amorphous In-Ga-Zn oxide (In:Ga:Zn = 1:1:2), Zn atom (bonded to 5 O; 3.60 Å from the defect) at interstitial H (charge +1; as a hydroxyl; nearest metals Zn at 2.3 Å, Zn at 2.5 Å, Ga at 2.5 Å, In at 2.9 Å and Ga at 3.0 Å) | LAK on r2SCAN geometries (remark: such values missed their lab check; a learned potential made the glass) | quadrupole coupling C_Q of ⁶⁷Zn: -24.6 MHz
neutral Zr atom interacting with a neutral Ag atom in vacuum, energies in the center-of-mass system, collision at zero impact parameter, lowest state found | scalar-relativistic r2SCAN (remark: not checked against measurements; r2SCAN's free Zr atom has a configuration that isn't the lowest in CCSD(T)) | distance of closest approach (at 1 eV): 2.028 Å | distance of closest approach (at 3 eV): 1.900 Å | distance of closest approach (at 10 eV): 1.676 Å | distance of closest approach (at 30 eV): 1.429 Å | distance of closest approach (at 100 eV): 1.153 Å
gaseous Zn(CH2SiMe3)Cl⁺, doublet, cation of: chloro(trimethylsilylmethyl)zinc | ωB97X-D3(BJ) | zero-point energy: 3.742 eV
undercoordinated Si atom with three Si neighbours near the interface of a HfO2/SiO2 stack on Si(001), 0.6 Å into the Si from interface 4, the lower (001) face of Si against SiO2, total charge 0, reaction: Si-H → bare Si + H on a nearby anion | HSE06 hybrid DFT (remark: one path at one site in one model; the products have a lower arrangement; this method missed its lab check) | reverse barrier: 0.18 eV | reaction energy (final less initial state): 2.04 eV
wurtzite GaN with In on 8.33% of the cation sites, stress-free, one quasi-random Ga44In4N48 cell, single domain | DFT-LDA (remark: the same calculation in r2SCAN+rVV10 missed its lab check) | piezoelectric constant d33: 3.1 pm/V | piezoelectric constant d31: -1.6 pm/V | piezoelectric constant d15: -3.7 pm/V | piezoelectric constant d33,f of a clamped film (along c): 2.21 pm/V
gas-phase reaction Mo(CO)5(PF3) → Mo(CO)4(PF3) + CO | a collision-limit estimate on CCSD(T)//PBE0-D3(BJ) (remark: not checked against measurements) | log10 of an upper bound on the high-pressure rate constant in s⁻¹ (200 °C): -0.5 | log10 of an upper bound on the high-pressure rate constant in s⁻¹ (300 °C): 2.6 | log10 of an upper bound on the high-pressure rate constant in s⁻¹ (400 °C): 4.8
trinickel silicide [Pm-3m], nickel self-interstitial (Ni_i) | r2SCAN meta-GGA (remark: not checked against measurements; uses lower magnetic states in which it wasn't relaxed) | effective formation energy (stoichiometric crystal at 300 °C): 3.60 eV
wurtzite-phase Al0.67Sc0.33N(0001) capacitor with RuO2-terminated SrRuO3(001) top and bottom electrodes shorted together, 8 cation planes thick, ordered alloy with zigzag chains of the rarer cation, cubic perovskite SrRuO3 strained to fit the film, single domain | TASK on r2SCAN+rVV10 geometries (remark: the same calculation in r2SCAN+rVV10 missed its lab check; the electrode is strained by up to 6.2%; an electrode reconstructed; an interface reacted; a band edge is near the Fermi level in r2SCAN+rVV10, so carriers may spill into the film; includes any change in the interface's bonding) | change in the electron barrier on polarization switching (pointing away from the electrode minus toward it): 1.49 eV
Si(100)-(2×1), with one H on each dimer atom, after replacing 5.1 H per nm² by I, removal of one surface atom as SiI2(g), 1.18 nm² cell | rev-vdW-DF2//r2SCAN+rVV10 (remark: not checked against measurements; an upper bound) | removal energy (at the easiest site found, with any ligands taken from the surface): 5.06 eV
gas-phase dissociation n-C4F9 → C2F5 + C2F4, parent molecule: nonafluorobutyl radical | B2GP-PLYP-D3(BJ)//ωB97X-D3(BJ) (remark: not checked against measurements) | bond dissociation energy at 0 K: 1.53 eV
H interstitial in an amorphous In-Ga mixed oxide (In:Ga = 3:1 by moles of metal), independent structural model 3 with 180 atoms | DD-PBE0 + transition-state theory with r2SCAN prefactors (remark: a learned potential made the glass; the activation energy is too high, to judge by measurements) | log10 of the defect's diffusivity in cm²/s (charge +1, at 100 °C): -17.3 | log10 of the defect's diffusivity in cm²/s (charge +1, at 200 °C): -13.9 | log10 of the defect's diffusivity in cm²/s (charge +1, at 300 °C): -11.7 | log10 of the defect's diffusivity in cm²/s (charge +1, at 400 °C): -10.2
gas-phase dissociative electron attachment e⁻ + GeH3(OiPr) → GeH2(OiPr) + H⁻ | r2SCAN-D4//ωB97X-D3(BJ) (remark: not checked against measurements) | thermochemical threshold energy at 0 K: 2.66 eV